LAK on r2SCAN geometries run on melt-quenched amorphous InGaZnO4 (quench rate 3 K/ps), In atom (bonded to 5 O; 2.97 Å from the defect) at an O vacancy holding one H (charge -1; as H on metal; the missing O was bonded to 1 In, 1 Ga and 2 Zn; nearest metals Ga at 1.2 Å, Ga at 1.7 Å, Ga at 2.8 Å, Zn at 3.0 Å and In at 3.3 Å) (remark: such values missed their lab check, which had only other elements; a learned potential made the glass; it may ionize in a larger cell; metals trap two of the electrons, and in HSE06 such forms are almost never as stable as charge +1) finished: ¹¹⁵In quadrupole coupling C_Q (eQV_zz/h) = -132 MHz
HSE06 on r2SCAN geometries run on amorphous In-Ga-Zn-O (In:Ga:Zn = 10:1:1), In atom (bonded to 5 O; 2.71 Å from the defect) at interstitial H (charge -1; as a hydroxyl; nearest metals In at 2.6 Å, In at 2.7 Å, In at 2.7 Å, In at 2.8 Å and In at 2.9 Å) (remark: such values missed their lab check, which had only other elements; a learned potential made the glass; it may ionize in a larger cell; metals trap two of the electrons, and in HSE06 such forms are almost never as stable as charge +1) finished: ¹¹⁵In quadrupole coupling C_Q (eQV_zz/h) = -347 MHz
HSE06 on r2SCAN geometries run on amorphous In-Ga-Zn-O (In:Ga:Zn = 2:1:1), In atom (bonded to 5 O; 3.21 Å from the defect) at interstitial H (charge -1; as H on metal; nearest metals Zn at 1.5 Å, Ga at 2.1 Å, In at 2.6 Å, In at 3.2 Å and Ga at 3.5 Å) (remark: such values missed their lab check, which had only other elements; a learned potential made the glass; usually not the lowest form at this charge) finished: ¹¹⁵In quadrupole coupling C_Q (eQV_zz/h) = -268 MHz
HSE06 on r2SCAN geometries run on amorphous In-Ga-Zn-O (In:Ga:Zn = 3:1:2), In atom (bonded to 6 O; 3.97 Å from the defect) at an O vacancy holding one H (charge +1; as H on metal; the missing O was bonded to 1 In and 3 Zn; nearest metals Zn at 2.0 Å, In at 2.1 Å, Zn at 2.4 Å, Zn at 2.5 Å and Zn at 3.4 Å) (remark: such values missed their lab check, which had only other elements; a learned potential made the glass) finished: ¹¹⁵In quadrupole coupling C_Q (eQV_zz/h) = -180 MHz
LAK on r2SCAN geometries run on a-In2O3, In atom (bonded to 5 O at 2.03 to 2.20 Å), undefected host, quenched structure no. 4 (remark: such values missed their lab check, which had only other elements; a learned potential made the glass) finished: ¹¹⁵In quadrupole coupling C_Q (eQV_zz/h) = 152 MHz